r²SCAN+rVV10 gives W(NtBu)2(NMe2)2 adsorbed on bare monoclinic HfO2(-111) (coverage 0.57 per nm², intact) a surface deformation energy of 0.73 eV, an adsorbate deformation energy of 1.82 eV, a ΔE_int of the deformed adsorbate and slab of -5.62 eV and a dispersion component of the adsorption energy from the nonlocal correlation functional of -1.28 eV.
r²SCAN+rVV10 predicts that SiHCl₃ adsorption on Si(100)-2×1 with a single F on each atom of every dimer (non-dissociative adsorption, θ = 0.85 nm⁻²) (remark: at best metastable, as a reacted form is lower in r2SCAN+rVV10) has a surface deformation energy of 0.04 eV, an adsorbate deformation energy of 0.01 eV, a ΔE_int of the deformed adsorbate and slab of -0.38 eV, a dispersion component of the adsorption energy from the nonlocal correlation functional of -0.23 eV, a change in zero-point energy upon adsorption of 0.02 eV and a highest adsorbate harmonic frequency of 2312 cm⁻¹.
r²SCAN+rVV10 gives ZrI₄ adsorbate on a hydroxylated α-Al₂O₃(0001) surface with a bridging OH coverage of 15.3 per nm² (non-dissociative adsorption, θ = 0.73 nm⁻²) a surface deformation energy of 1.89 eV, an adsorbate deformation energy of 3.36 eV, a ΔE_int of the deformed adsorbate and slab of -8.05 eV, a dispersion component of the adsorption energy from the nonlocal correlation functional of -0.80 eV, a change in zero-point energy upon adsorption of 0.02 eV and a highest adsorbate harmonic frequency of 217 cm⁻¹.
r²SCAN+rVV10 gives AlCl₃ on bare low-quartz SiO₂(0001) with siloxane bridges (non-dissociative adsorption, θ = 0.70 nm⁻²) a surface deformation energy of 0.26 eV, an adsorbate deformation energy of 0.34 eV, a ΔE_int of the deformed adsorbate and slab of -1.35 eV, a dispersion component of the adsorption energy from the nonlocal correlation functional of -0.32 eV, a change in zero-point energy upon adsorption of 0.03 eV and a highest adsorbate harmonic frequency of 578 cm⁻¹.